Computed values

Within harmonic transition-state theory on optB88-vdW//rev-vdW-DF2, cleavage of chlorine from surface-bound SiClI, with SiI and Cl both staying adsorbed, on NbSi₂(10-12) terminated by silicon (remark: the same calculation in rev-vdW-DF2 missed its lab check on barriers) is found to have a log10 of the forward rate constant in s⁻¹ (200 °C) of 8.5, a log10 of the forward rate constant in s⁻¹ (300 °C) of 9.2 and a log10 of the forward rate constant in s⁻¹ (400 °C) of 9.6.
A Xe atom (bonded to Zn of the surface) of reacted XeF2 (split into Xe (on Zn) and 2 × F (on Ga)) on bare a-InGaZnO₄ (adsorbed at an areal density of 0.86/nm²) was studied in r2SCAN ΔSCF on r2SCAN+rVV10 geometries (remark: its lab check passed, but had no case like this; one small patch, and a learned potential made the glass; other products may be lower), where its core-level Xe 3d5/2 binding energy (from the vacuum level of the adsorbate-free surface, calibrated to one measured line) equals 676.67 eV.
An O atom (bonded to 2 Ga and 1 Zn at 1.87 to 1.99 Å) in amorphous Ga-Zn-O with Ga:Zn = 1:1 (quenched, defect-free, sample ID 1) was studied in r2SCAN with semicore states (remark: such values missed their lab check; a learned potential made the glass), where its quadrupole coupling C_Q of ¹⁷O equals -4.96 MHz.
Within optB88-vdW//rev-vdW-DF2, the reaction Ru(cymene)(tmm)* + O* → Ru(cyclo[C(C(CH3)2)CHCHC(CH3)CHCH])(tmm)* + OH* on Ru(0001) (cymene: p-cymene, tmm: trimethylenemethane) (remark: the same calculation in rev-vdW-DF2 missed its lab check; only an estimate, as no saddle converged) is found to have an activation barrier from the separately adsorbed reactants of 1.43 eV.
Within r2SCAN on r2SCAN+rVV10 geometries, a Hf atom (in C8H21HfN2O2; bonded to O and 2 N, and to 2 O of the surface) of the adsorbed product of the step O-Hf(NEtMe)3* + glycol → O-Hf(NEtMe)2(OCH2CH2OH)* + HNEtMe (earlier: Hf(NEtMe)4 binds at O-H and loses NEtMe as HNEtMe) on α-cristobalite SiO₂(101) surface with 4.9 single silanol groups per nm² (adsorbed at an areal density of 0.61/nm²) (remark: the product may have lower forms) is found to have a Bader charge of Hf (ground state) of 2.50 e, a Bader charge of Hf (with the core hole, counting its charge) of 2.56 e and an adsorbate's gain of Bader electrons with the core hole (which overstates the charge transfer) of 0.23.
An O atom (bonded to 2 In and 1 Ga; 2.72 Å from the defect) at an O vacancy holding one H (charge -1; as H on metal; the missing O was bonded to 2 In and 1 Ga; nearest metals Ga at 1.8 Å, In at 2.2 Å, In at 2.4 Å, Ga at 3.4 Å and Zn at 3.5 Å) in a-In–Ga–Zn–O with cation ratio In:Ga:Zn = 3:1:2 was studied in r2SCAN (remark: such values missed their lab check; a learned potential made the glass; it may ionize in a larger cell; metals trap two of the electrons, and in HSE06 such forms are almost never as stable as charge +1), where its quadrupole coupling C_Q of ¹⁷O equals 5.07 MHz and its field-gradient asymmetry η equals 0.47.
Li2PdIn in F-43m (averaged over orientations, single crystal with fully diffuse surfaces) was studied in r2SCAN + SOC + a Boltzmann size-effect model (remark: not checked against measurements; its bulk resistivity comes from a calculation that missed its lab check), where its thin-film resistivity at 295 K (5 nm thick) equals 16.9 μΩ cm, its thin-film resistivity at 295 K (10 nm thick) equals 12.7 μΩ cm, its thin-film resistivity at 295 K (20 nm thick) equals 10.5 μΩ cm and its thin-film resistivity at 295 K (50 nm thick) equals 9.19 μΩ cm.
Within ωB97X-D3(BJ), the gas-phase transition state leading from PtCl₂(CO)₂ and H₂ to the oxidative-addition product PtH₂Cl₂(CO)₂ (along the singlet reaction coordinate) is found to have a magnitude of the imaginary frequency of 492 cm-1 and a total Hirshfeld charge on the first reactant's atoms of -0.07 e.